Calculated properties

With PET-MAD-S 1.6+D3(BJ) (machine-learned potential), we obtain for RbKPb2S3 in Cm (remark: doubtful: the cell and its end members may not have kept one structure) an energy of mixing from K2Pb2S3 and Rb2Pb2S3 in the C2/m structure of -0.120 meV/atom.